First-principles data

CoMoNb (Ima2)
functional: PBEsol
ΔE<sub>f</sub>: -0.1 eV atom⁻¹

Ga<sub>2</sub>PbO<sub>4</sub> (Cc)
functional: LDA
remark: doubtful: it includes the strain energy of another functional's geometry
ΔE<sub>f</sub>: -1.8 eV atom⁻¹

ZnPtSb<sub>2</sub> (P-3m1)
functional: PBE
ΔE<sub>f</sub>: -0.2 eV atom⁻¹

ordered InTe<sub>0.5</sub>Se<sub>0.5</sub> (R3m)
functional: rev-vdW-DF2
ΔE<sub>f</sub>: -0.4 eV atom⁻¹

PbCdO<sub>2</sub> (P4mm)
functional: rev-vdW-DF2
ΔE<sub>f</sub>: -1.0 eV atom⁻¹

ordered Ba<sub>0.5</sub>Sr<sub>0.5</sub>Hg<sub>5</sub> (P6/mmm)
functional: PBEsol
ΔE<sub>f</sub>: -0.3 eV atom⁻¹

ZrHfSe<sub>2</sub>Te<sub>2</sub> (Pm)
functional: optB88-vdW
ΔE<sub>f</sub>: -1.2 eV atom⁻¹

PbAu<sub>4</sub>SiSb<sub>4</sub> (Amm2)
functional: PBEsol
ΔE<sub>f</sub>: 0.2 eV atom⁻¹

cubic vacancy-ordered double perovskite SnRb<sub>2</sub>I<sub>6</sub>
functional: r2SCAN
ΔE<sub>f</sub>: -1.2 eV atom⁻¹

CuPb4Se4S4 (R3m)
functional: PBE+D3
remark: doubtful: it includes the strain energy of another functional's geometry
ΔE<sub>f</sub>: -0.2 eV atom⁻¹

CrZnSSe (Cm)
functional: PBEsol
remark: not the ground state; doubtful: it includes the strain energy of another functional's geometry
ΔE<sub>f</sub>: -0.4 eV atom⁻¹

ReMo<sub>3</sub>S<sub>8</sub> (Pmm2)
functional: PET-MAD-S 1.6 (machine-learned potential)
remark: doubtful: it includes the strain energy of another functional's geometry
ΔE<sub>f</sub>: -0.9 eV atom⁻¹

PbHfMg<sub>2</sub>O<sub>6</sub> (Amm2)
functional: PBEsol
remark: doubtful: it includes the strain energy of another functional's geometry
ΔE<sub>f</sub>: -2.1 eV atom⁻¹

RhCo (P-6m2)
functional: vdW-DF
ΔE<sub>f</sub>: 0.0 eV atom⁻¹

GeH<sub>4</sub> (Cmcm)
functional: LDA
ΔE<sub>f</sub>: 0.2 eV atom⁻¹

InNi<sub>2</sub>Zr<sub>2</sub>Sc<sub>4</sub> (Immm)
functional: PBE
ΔE<sub>f</sub>: -0.3 eV atom⁻¹